We ran HSE06 on Ba₂Sr₂MnFeTaWO₁₂ (No. 9) and found that its calculated Eg (direct) is 1.92 eV.
We ran r2SCAN on vanadium dioxide fluoride (VO₂F) (No. 5) and found that its calculated Eg (direct) is 1.76 eV.
When Ba2ZnPdO4 (C2/c) is calculated with HSE06, the calculated Eg (direct) is 2.86 eV.
When RaMn₂N₂ (No. 139) is calculated with HSE06, the calculated Eg (direct) is 1.61 eV.
When rock-salt zinc monoxide is calculated with HSE06, the calculated Eg (direct) is 3.96 eV. As measured, ZnO (wurtzite, P63mc) has a band gap of 3.37 eV (bulk).
We ran HSE06 on NaBaAlWO₆ (No. 131) and found that its calculated Eg (direct) is 3.88 eV.
When barium monotelluride (BaTe) (No. 63) is calculated with HSE06, the calculated Eg (direct) is 1.98 eV.
We ran HSE06 on magnesium carbodiimide (MgCN₂) (No. 166) and found that its calculated Eg (direct) is 5.94 eV.
We ran HSE06 on CoFe₃O₆ (No. 146) and found that its calculated Eg (direct) is 3.06 eV.
We ran HSE06 on Nb₂V₄O₉ (No. 158) and found that its calculated Eg (direct) is 1.17 eV.
When AlVSeS₃ (No. 4) is calculated with r²SCAN+rVV10, the calculated Eg (direct) is 0.88 eV.
When WOSe (No. 61) is calculated with r²SCAN+rVV10, the calculated Eg (direct) is 1.06 eV.